{"formula": "Nb3N5", "sg": "Cmcm", "case": "(001) surface", "xc": "r2SCAN meta-GGA", "surface energy [J m⁻²]": 1.22}